Calculated properties

According to r2SCAN+rVV10, a surface Ru atom (bonded to 4 H and 9 Ru; 0.1 Å above the adsorbate-free surface's top heavy atom) beside adsorbed atomic Br on H_fcc/Ru(0001) at θ_H = 1 (adsorption density 0.99 nm⁻²) (remark: a bond of the surface opens) has a shortest Ru–H bond length of 1.59 Å, a maximum Ru–H bond length of 1.80 Å, a minimum bond distance r_min(Ru–Ru) of 2.71 Å and a longest Ru–Ru bond length of 2.74 Å.

According to RPBE//r2SCAN+rVV10, the reaction Si-H* + HfCl4 → Si-Cl* + HfHCl3 (ligand's swap with surface hydrogen) on H-covered Si(100)-(2×1) at 1 ML (one H per dimer atom) (slab model with a 1.18 nm² lateral cell) (remark: not checked against measurements) has an adsorption energy prior to reaction, negative for binding of 0.41 eV, an energy of reaction between isolated reactants and isolated products of 1.18 eV, a ΔE_rxn from the separated reactants to the adsorbed products, prior to desorption of 1.46 eV and a product desorption energy of -0.29 eV.

At the B2GP-PLYP-D3(BJ)//ωB97X-D3(BJ) level, gaseous Mo(OAc)3⁺ (triplet, cation of: tris(acetato)molybdenum) (remark: the singlet is spin-contaminated, so the true gap is probably about twice this) shows a relative electronic energy of the singlet (triplet = 0) of 0.41 eV.

At the PBE0-D3(BJ)//ωB97X-D3(BJ) level, gaseous HfFCl2 (name: dichlorofluorohafnium) (remark: not checked against measurements) shows a vertical ionisation energy (VIE) of 8.19 eV, a first adiabatic ionization energy of 7.86 eV, a VEA of 1.19 eV, an EA_ad of 1.20 eV and an E(neutral) − E(anion) at the anion's equilibrium geometry of 1.35 eV.

At the scalar-relativistic ωB97M-V level, a single gas-phase pair of neutral Si and Cl atoms (lowest state found, referenced to the free atoms) (remark: not checked against measurements) shows a pair interaction energy at an interatomic distance of 1.5 Å of 2.532 eV, a pair interaction energy at an interatomic distance of 1.6 Å of -0.603 eV and a pair interaction energy at an interatomic distance of 1.8 Å of -3.635 eV.

According to LAK with a full core hole on r2SCAN geometries, an O atom (neighbours Ga at 1.82 Å (which has 5 O), In at 2.04 Å (6 O), In at 2.13 Å (6 O)) in In-Ga-O in the amorphous phase (In:Ga at. ratio 1:1) (defect-free cell from quench 2, reconstructed into a lower-energy geometry, 1 eV spectral smearing, energy scale anchored to the experimental peak of ZnO) (remark: not checked against measurements; a learned potential made the glass) has a cross section at the 1st of 3 maxima in the O K-edge NEXAFS spectrum of 0.92 Mb, an absolute height of the 2nd of 3 peaks in the oxygen K-edge absorption spectrum of 1.01 Mb and a peak absorption cross section σ_peak at the oxygen K edge (3rd peak out of 3) of 0.41 Mb.

At the r2SCAN+rVV10 level, Ca-doped polar orthorhombic ZrO2 (Pca2₁) with Ca on 3.12% of cation sites and charge-compensating vacancies on 1.56% of O sites (uniform switching through the tetragonal structure, (111) film, ε_biax = -2%, one quasirandom Zr31CaO63 cell) (remark: this method missed its lab check; real films switch at far lower fields) shows a homogeneous-switching coercive field from the path's steepest slope, forward of 7.6 MV/cm and an intrinsic coercive field from the maximum slope of the switching path, backward of 6.2 MV/cm.

At the r2SCAN+rVV10 level, a surface O atom (bonded to 2 H and Hf; donating an H bond to O; 0.4 Å above the adsorbate-free surface's top heavy atom) beside reacted CF3COOH (split into C2F3O2 (on Hf) and H (on O)) on monoclinic HfO2(-111) hydroxylated to 2.3 bridged and 2.3 terminal OH groups/nm² (adsorption density 0.76 nm⁻²) (remark: other products may be lower) shows a shortest O–H bond length of 0.97 Å, a maximum O–H bond length of 1.01 Å, an internuclear distance of the oxygen-hafnium bond of 2.27 Å and a H···O hydrogen-bond length (as donor) of 1.65 Å.

At the CCSD(T)//ωB97X-D3(BJ) level, the gas-phase dissociative electron attachment e⁻ + BMe2(OH2) → BMe2⁻ + H2O (remark: not checked against measurements) shows a 0 K thermochemical threshold energy of 0.02 eV.

According to r2SCAN+rVV10, Ru on W's site beside a vacancy of Se in free-standing monolayer 2H-WSe2 (remark: not checked against measurements) has a formation energy when neutral (from hcp Ru, bcc W and solid Se) of 3.64 eV.

According to PBE0-D3(BJ)//ωB97X-D3(BJ), the gas-phase dissociative electron attachment e⁻ + MoH(CO) → Mo(CO)⁻ + H (remark: not checked against measurements; a ground state's spin is unsure) has a 0 K thermochemical threshold energy of 1.93 eV.

According to DFT (LDA), layered hexagonal (held flat) AlN with Ca on 33.3% of the cation sites and Ta on 16.7% of the cation sites (stress-free, one quasi-random Al24Ca16Ta8N48 cell) (remark: not checked against measurements) has a unit-cell edge length a of 3.606 Å and a c-axis length of 4.323 Å.